Calculated properties

With evGW0@PBEsol, we obtain for GaNbO4 (I-4) (-1% uniaxial strain along [110]) a computed band gap of 7.32 eV.

With HSE12s, we obtain for ZrAl2Ga (P4/mmm) a computed band gap of 0.00 eV.

Calculations on TiRuGa (Imma) with DFT-LDA yield a computed band gap of 0.00 eV.

With HSE06+D3(BJ), we obtain for HfSn4S6Se4 (P3m1) ((0001) biaxial strain, ε∥ = +1.5%, ε⊥ = 0) a computed band gap of 1.15 eV.